Simulation summary

At the GGA-PBEsol level, the (0001) surface of BaPb3 (R-3m) (22.6 Å film) shows a D(E) averaged from about 0.2 eV below to about 0.2 eV above EF of 0.511 states/eV per atom.

At the r2SCAN+rVV10 level, a neutral sulfur-on-tellurium antisite defect in ordered MoS0.5SeTe0.5 (R3m) (24-atom cell) shows an average nearest-neighbor outward relaxation at the defect site of -0.053 Å and a maximum host-atom displacement of 0.055 Å.

At the HSE level, the (1 0 0) surface of Co3Pt4Ni (I4/mmm) (7.5 Å film) shows a calculated VBM–CBM gap of 0.00 eV.

At the HSE03 level, the (1 1 0) surface of Au2Al (Fm-3m) (4.2 Å film) shows a D(E) averaged from about 0.2 eV below to about 0.2 eV above EF of 0.286 states/eV per atom.

At the r2SCAN+D3(BJ) level, a freestanding sheet of HRhS2 (Pmn21) (1 layer) shows an E_vac − E_VBM of 5.70 eV.

At the PET-MAD-S 1.6+D3(BJ) (machine-learned potential) level, a freestanding sheet of Sn2PtS5Se (Cm) (2 layers) shows a cleaving energy of 0.36 J/m².

At the r²SCAN level, Nb2Cr3Fe (R-3m) shows an a-axis lattice constant of 4.806 Å and a c of 12.36 Å.

According to MEAM (force field), the (0 0 1) surface of MoPd12 (Im-3) (7.3 Å film) has a surface formation energy of 1.43 J/m².

According to DD-r2SCANH, a magnesium-on-vanadium substitution in calcium orthovanadate (Ca3V2O8) (C2/m) (1 in 8) has a calculated largest eigenvalue gap in the neighborhood of the Fermi level of 3.922 eV, a calculated energy separation between the highest filled and lowest empty states of 3.922 eV, a total spin moment ms of the cell of 3 μ_B and a largest on-site spin moment of 0.832 μ_B. Experiment gives undoped Ca3V2O8 (R3c) an optical gap of 3.5 eV (fundamental absorption boundary, optical absorption).

At the GGA-PBEsol level, a cadmium-on-tin substitution in 312 MAX phase Hf3C2Sn (1 in 6) shows a D(E) averaged from about 0.4 eV below to about 0.4 eV above EF of 0.236 states/eV per atom.

At the LDA level, Ti3WNi2 (P4/mmm) (remark: doubtful: it includes the strain energy of another functional's geometry) shows a heat of formation of -0.25 eV per atom.

According to r2SCAN+SOC, the (10-10) surface of Ti3Ir2Zn3 (P-62m) (18.1 Å film) (remark: doubtful: it includes the strain energy of another functional's geometry) has a surface formation energy of 2.35 J/m².

At the r²SCAN level, the (0001) surface of Rh2NiAl4 (R-3m) (20.0 Å film) shows a surface formation energy of 1.62 J/m².

According to GGA-PBEsol, an antimony-on-cobalt substitution (6-fold site) in Ti4Co7Ge6 (Im-3m) (1 in 14) has a D(E) averaged from about 0.4 eV below to about 0.4 eV above EF of 0.980 states/eV per atom, a spin polarisation near the Fermi level of 3.51 % and a largest on-site spin moment of 0.076 μ_B.

At the HSE level, a (100) film of Cu5Zn2Al (about 7 Å thick ({110} on the underlying tetragonal axes), with Sn for the outermost Al) (remark: doubtful) shows a D(E) averaged from about 0.2 eV below to about 0.2 eV above EF of 0.266 states/eV per atom.

At the HSE level, the (1 1 0) surface of TiMnAl2 (P4/mmm) (3.9 Å film) (remark: doubtful: it includes the strain energy of another functional's geometry) shows a surface formation energy of 1.48 J/m².

At the GW (G0W0 from r2SCAN) level, Nb6Mn3O11 (P-3m1) (remark: not the ground state) shows a calculated largest eigenvalue gap in the neighborhood of the Fermi level of 0.979 eV and a calculated energy separation between the highest filled and lowest empty states of 0.979 eV.

According to GGA-PBEsol, the (0 1 0) surface of PbSnSSe (Cm) (18.8 Å film) has a calculated minimum direct energy gap of 0.528 eV.

According to HSE, FeRhPd (P4/nmm) (remark: doubtful: it includes the strain energy of another functional's geometry) has a heat of formation of -0.26 eV per atom.

At the HSE level, La2Ni2Ga (Cmmm) shows a D(E) averaged from about 0.4 eV below to about 0.4 eV above EF of 0.567 states/eV per atom.

At the r²SCAN level, the (010) surface of Al5PAsSb3 (Imm2) (6.3 Å film) shows a surface formation energy of 0.76 J/m².

According to BEEF-vdW, AuAg3In (R3m) has a D(E) averaged from about 0.4 eV below to about 0.4 eV above EF of 0.315 states/eV per atom.

At the HSE12s level, the (0 1 0) surface of Y3C (Immm) (5.0 Å film) (remark: doubtful) shows a D(E) averaged from about 0.2 eV below to about 0.2 eV above EF of 0.543 states/eV per atom.

According to LDA, the (001) surface of InNiO3 (Pnma) (5.1 Å film) has a total magnetic moment per atom of 0.20 μB/atom.

According to HSE, the (1 0 0) surface of YRu2CP (Cmcm) (3.7 Å film) has a D(E) averaged from about 0.2 eV below to about 0.2 eV above EF of 0.325 states/eV per atom.

At the BEEF-vdW level, a neutral chromium-on-nickel antisite defect (site 3 of 4) in CrNi9Cu2 (P4/mmm) (48-atom cell) shows a D(E) averaged from about 0.4 eV below to about 0.4 eV above EF of 1.364 states/eV per atom, a spin polarisation near the Fermi level of -6.59 %, a total spin moment ms of the cell of 18.61 μ_B and a largest on-site spin moment of 2.175 μ_B.

At the HSE level, the (110) surface of FeIrCo4 (Pmmm) (6.2 Å film) (remark: not the ground state) shows a total magnetic moment per atom of 1.93 μB/atom.

At the HSE level, a tin-on-aluminum substitution in Sr3NiAl3Ge2 (P-62m) (16.7% Sn) shows a D(E) averaged from about 0.4 eV below to about 0.4 eV above EF of 0.268 states/eV per atom.

According to r²SCAN, BaPd2Ag4 (I4/mmm) has an average volume per atom of 20.0 Å3/atom.

At the PET-MAD-S 1.6 (machine-learned potential) level, Ba4MgIn (P4/mmm) shows a GH of 8.98 GPa, a VRH Young's modulus of 21.90 GPa, an elastic stiffness constant C11 of 26.06 GPa, an elastic stiffness constant C12 of 8.06 GPa, an elastic stiffness constant C13 of 9.03 GPa and an elastic stiffness constant C33 of 15.61 GPa.

At the r²SCAN level, the (11-20) surface of Pt3Ni (R-3m) (5.4 Å film) shows a total magnetic moment per atom of 0.58 μB/atom.

According to AM05, Hf substituting for Ti in YTi2Co3 (P4/mmm) (1 in 8) has a D(E) averaged from about 0.4 eV below to about 0.4 eV above EF of 1.043 states/eV per atom, a spin polarisation near the Fermi level of -2.02 %, a total spin moment ms of the cell of 1.908 μ_B and a largest on-site spin moment of 0.335 μ_B.